According to DD-RSH-CAM, interstitial Mg in GaAl7N8 (space group Cm) (an ordered alloy) has a nearest-neighbor Mg-N distance (charge state +2) of 2.00 Å and a nearest-neighbor Mg-N distance (charge state 0) of 2.06 Å.

According to HSE06, Mg substituting for Si in silicon carbodiimide nitride (space group Aea2, orthorhombic) (remark: this charge state isn't settled) has a nearest-neighbor Mg-N distance (charge state +4) of 1.94 Å, a magnitude of the Mg displacement from its lattice site for defect charge +4 of 3.64 Å, a nearest-neighbor Mg-N distance (charge state +2) of 1.94 Å, a magnitude of the Mg displacement from its lattice site for defect charge +2 of 3.63 Å, a nearest-neighbor Mg-N distance (charge state 0) of 1.92 Å and a magnitude of the Mg displacement from its lattice site for defect charge 0 of 0.30 Å.

According to DD-RSH-CAM, a Mg interstitial in Al₇BN₈ (space group Cm, monoclinic) (ordered phase of the alloy) has a nearest-neighbor Mg-N distance (charge state +2) of 1.91 Å.

At the r²SCAN level, Mg substituting for Si in alpha-trisilicon tetranitride (Wyckoff position 6c, coordinated by 4 N at an average distance of 1.73 Å) shows a nearest-neighbor Mg-N distance (charge state -1) of 1.90 Å, a magnitude of the Mg displacement from its lattice site for defect charge -1 of 0.05 Å, a nearest-neighbor Mg-N distance (charge state -2) of 1.92 Å and a magnitude of the Mg displacement from its lattice site for defect charge -2 of 0.04 Å.